First-principles data

* Ga2TeSe [P-3m1]: PBE+D3(BJ) E_f -0.40 eV/atom
* LuOs2 [P63/mmc]: DFT-PBEsol E_f -0.34 eV/atom
* triclinic La9Pd4Pt2 [P1]: SevenNet-l3i5 (machine-learned potential) E_f -0.78 eV/atom
* cubic barium yttrium tantalate: revPBE (remark: doubtful: it includes the strain energy of another functional's geometry) E_f -2.99 eV/atom
* trigonal zinc silicon nitride [P3m1]: PET-MAD-S 1.6+D3(BJ) (machine-learned potential) E_f -0.73 eV/atom
* orthorhombic ZrNb2CN2 [Immm]: r2SCAN+rVV10 (remark: doubtful: it includes the strain energy of another functional's geometry) E_f -1.32 eV/atom
* BaSr2TiMoO8 [R3m]: DFT-PBEsol E_f -2.81 eV/atom
* rhombohedral Ga4PAs2Sb [R3m]: PBE+D4 (remark: doubtful: it includes the strain energy of another functional's geometry) E_f -0.25 eV/atom
* PaSb2 [P4/nmm]: DFT-r2SCAN E_f -0.63 eV/atom
* orthorhombic Ir2PdNi3Si3 [Amm2]: DFT (LDA) (remark: doubtful: it includes the strain energy of another functional's geometry) E_f -0.59 eV/atom
* trigonal HfAl2Ru3 [P-3m1]: DFT-PBEsol E_f -0.71 eV/atom
* Al5Sb2P2As [C2]: DFT-PBE E_f -0.38 eV/atom
* monoclinic Zr2NiZnAl2 [C2/m]: PET-OMat-S (machine-learned potential) E_f -0.44 eV/atom
* trigonal CrFeTe2 [P-3m1]: DFT-PBE (remark: doubtful: it includes the strain energy of another functional's geometry) E_f 0.02 eV/atom
* rocksalt zinc oxide [Fm-3m]: DFT-PBE E_f -1.27 eV/atom [experiment: ZnO (zincite, P63mc): formation enthalpy -1.8048 eV/atom (298 K)]
* rhombohedral CoAg [R-3m]: DFT (LDA) (remark: doubtful: it includes the strain energy of another functional's geometry) E_f 0.56 eV/atom
* rhombohedral Zn2HfGeO6 [R3]: DFT-PBE E_f -2.06 eV/atom
* cubic sodium iodide [Fm-3m]: DFT-PBEsol E_f -1.42 eV/atom [experiment: formation enthalpy -69.28 kcal/mol (291 K)]
* orthorhombic ZrNbN2 [Pmma]: DFT-PBEsol E_f -1.60 eV/atom
* orthorhombic FeCoPdNi [Pmmm]: PET-OMat-S (machine-learned potential) E_f -0.03 eV/atom
* orthorhombic CoIr2Si6 [Immm]: PET-OMat-S (machine-learned potential) E_f -0.47 eV/atom
* orthorhombic Ta3Ge4Si2 [C222]: SCAN (remark: doubtful: it includes the strain energy of another functional's geometry) E_f -0.28 eV/atom
* trigonal In3GaSe2TeS [P31m]: PBE+D3(BJ) E_f -0.44 eV/atom
* tetragonal Zr2NiPtGe2 [P-4m2]: DFT-PBEsol E_f -0.92 eV/atom
* monoclinic YSc2Al3N6 [Cm]: DFT (LDA) (remark: doubtful: it includes the strain energy of another functional's geometry) E_f -1.92 eV/atom
* orthorhombic KCuS2 [Cmcm]: PET-MAD-S 1.6 (machine-learned potential) E_f -0.68 eV/atom
* monoclinic AlGaN2 [Cm]: WC E_f -1.20 eV/atom
* monoclinic WMo3O12 [Pm]: DFT-r2SCAN (remark: doubtful: it includes the strain energy of another functional's geometry) E_f -2.11 eV/atom
* triclinic NbTaV2Se8 [P-1]: optB88-vdW (remark: doubtful: it includes the strain energy of another functional's geometry) E_f -0.66 eV/atom
* tetragonal Ta2Ga3 [P4/m]: DFT-r2SCAN (remark: doubtful: it includes the strain energy of another functional's geometry) E_f -0.18 eV/atom
* monoclinic BiInSb2Te6 [Cm]: PET-OMAD-S (machine-learned potential) (remark: doubtful: it includes the strain energy of another functional's geometry) E_f -0.19 eV/atom
* skippenite (Bi2Se2Te) [R-3m]: PBE+D3(BJ) E_f -0.31 eV/atom [experiment: formation enthalpy -128 kJ/mol]